Simulation summary

formula; case; theory; remark; segregation energy from substitutional solution in the NiAl bulk (negative when the solute is bound) [eV]
Cl substituting for Ni at the Σ5 (310)[001] symmetric tilt grain boundary in CsCl-type NiAl; substituting for Ni 1.3 Å from the boundary plane, one solute atom per 0.78 nm²; r2SCAN; "not checked against measurements; the solute relaxes over 1 Å off that site"; -1.20